{"formula": "TiN–O-terminated diamond(100) interface", "xc": "r2SCAN with HSE06 band edges", "remark": "this method failed its lab check", "n-type Schottky barrier height [eV]": 3.20, "p-type Schottky barrier height [eV]": 2.09}
{"formula": "TiN(001) bonded to rutile-type TiO2(101)", "xc": "r2SCAN+rVV10 with HSE06 band edges", "n-type Schottky barrier height [eV]": 0.28}
{"formula": "Sc(0001)/1L SnS2", "xc": "r2SCAN+rVV10 with HSE06 band edges", "remark": "the sheet didn't stay whole; this method failed a lab check: a barrier's change between two contacts, against spectra", "n-type Schottky barrier height [eV]": 1.029, "p-type Schottky barrier height [eV]": 1.435}
{"formula": "ZrAl3–3C-SiC(100) interface", "xc": "r2SCAN with HSE06 band edges", "remark": "this method failed its lab check", "n-type Schottky barrier height [eV]": 0.47, "p-type Schottky barrier height [eV]": 1.75}